Simulation summary

formula & case & functional & remark & share of the named motion in the band [%] \\
\hline
Q³ α-cristobalite SiO2(101) surface (4.9 SiOH nm⁻²) & band of the bend of OH bonded to Al and Si (one mode per cell) at the reacting site after the step O-SiMe3* + AlMe2(OiPr) → O-AlMe(OiPr)* + SiMe4 (earlier: SiMe3(NMe2) binds at O-H and loses NMe2 as HNMe2), cell covering 1.6 square nanometres & r²SCAN+rVV10 & the product may have lower forms & 59 \\
Mo(110) with no preadsorbed species & band of the bend of CH bonded to two C and two Mo (mixed with the C-C stretch of CH bonded to two C and two Mo; C-C stretch of CH bonded to two C and Mo; the 5th highest in wavenumber of 7 such; one mode per cell) at the reacting site before the step C5H5* + H* → CpH (earlier: CpH dissociates at a bond to H), cell covering 1.1 square nanometres & r²SCAN+rVV10 & - & 31 \\
hydroxylated α-Al2O3(0001) (15.3 bridging OH/nm²) & band of the antisymmetric Mo-F stretch of F bonded to Mo (mixed with the bend of OH bonded to two Al; the higher in wavenumber of 2 such; 2 modes per cell) at the reacting site after the step O-H* + MoF6 → O-MoF5* + HF, cell covering 1.4 square nanometres & r²SCAN+rVV10 & the product may have lower forms; less sure, as it couples to atoms that were held & 61 \\
hydroxylated monoclinic HfO2(-111) slab carrying 2.3 bridging and 2.3 terminal OH groups per square nanometer & band of the bend of OH bonded to Hf (one mode per cell) at the reacting site before the step O-H* + MoF6 → O-MoF5* + HF, cell covering 1.3 square nanometres & r²SCAN+rVV10 & other bonds also changed, which the equation doesn't show & 78 \\
p(2×2)-O on Ir(111) at a quarter monolayer in fcc hollows & band of the skeletal bend at CH bonded to two C and Ru (mixed with the bend of CH bonded to two C and Ru; skeletal bend at Ru bonded to 10 C; the higher in wavenumber of 2 such; one mode per cell) at the reacting site after the step RuCp2 → C10H9Ru* + H* (RuCp2 dissociates at a C-H bond of a ring), cell covering 1.0 square nanometres & r²SCAN+rVV10 & the product may have lower forms & 49 \\
β-Si3N4(0001) with 6.0 NH2/nm² and 6.0 NH/nm² & band of the rock of NH2 bonded to Si (2 modes per cell) at the reacting site before the step N-HfCl(NH2)2* + NH3 → N-Hf(NH2)3* + HCl (earlier: HfCl4 binds at N-H and loses Cl as HCl, then NH3 replaces the grafted group's Cl with NH2, releasing HCl (twice)), cell covering 1.5 square nanometres & r²SCAN+rVV10 & - & 77 \\
(2×1)-reconstructed Si(100) surface with each dimer atom capped by a single H & band of the bend of SiH bonded to three Si (mixed with the symmetric Si-C stretch of CH3 bonded to Si; 2 modes per cell) at the reacting site after the step Si-H* + SiMe3Cl → Si-SiMe3* + HCl, cell covering 1.2 square nanometres & r²SCAN+rVV10 & the product may have lower forms & 75 \\